{"formula": "Lu-doped ZnO (P63mc, 1.39% of Zn sites substituted, 5.9×10²⁰ cm⁻³)", "case": "periodic array of neutral dopants, at the undoped r2SCAN lattice, site symmetry 3m", "xc": "r²SCAN", "remark": "not checked against measurements", "avg. NN bond length at the Lu atom [angstrom]": 2.071, "shortest Lu nearest-neighbor distance [angstrom]": 2.067, "longest bond length around Lu [angstrom]": 2.083, "Lu offset from the regular lattice position [angstrom]": 0.09, "mean undoped-host bond length at the substitution site [angstrom]": 1.973}